First-principles data

Formula	Space group	Case	Theory	Remark	Result
Fe5Pt3PdNi	P4mm	-	GGA-PBEsol	-	lattice parameter a 2.656 angstrom; c 18.26 angstrom; volumetric mass density 13.27 g/cm3; mean distance to the closest neighbouring atom 2.603 angstrom; minimum interatomic distance 2.489 angstrom
SrNiO3	P63mc	(10-10) surface, 4.6 Å film	GGA-PBEsol	-	surface formation energy 0.67 J/m²
Mg1 S1 Te5 Zn5	Pm, no. 6	-	SevenNet-l3i5+D3(BJ) (machine-learned potential)	-	Voigt–Reuss–Hill shear modulus 17.47 GPa; polycrystalline Young's modulus (Hill) 47.03 GPa; highest Gamma-point phonon wavenumber of the calculated cell 319.1 1/cm; Poisson's ratio ν_H in the Hill approximation 0.346; speed of sound (longitudinal, polycrystalline) 3.792 km s⁻¹; polycrystalline transverse sound velocity 1.840 km s⁻¹
(10-10) Ba1 Ge2 Pd1 surface	R-3m, no. 166	12.4-Å-thick slab	r²SCAN	-	work function 3.40 eV
(101) Cu1 Ga2 Te4 surface	I-42m, no. 121	5.2-Å-thick slab	GGA-PBEsol	-	density of states N(E) averaged over approximately E_F ± 0.2 eV 0.982 states/eV per atom
Ba1 Cr1 O4	I4₁/amd, no. 141	-	SCAN+rVV10	-	electron effective mass 1.35 mₑ
Mo2 Nb1 Se1 Te7 Ti1	Pm, no. 6	-	mBEEF	doubtful: it includes the strain energy of another functional's geometry	heat of formation -0.41 eV per atom
Ga3 In5 Se4 Te4	Pm, no. 6	-	r²SCAN	-	computed largest E_g near the Fermi energy 0.681 eV; computed HOMO-LUMO energy gap ΔE_HL 0.681 eV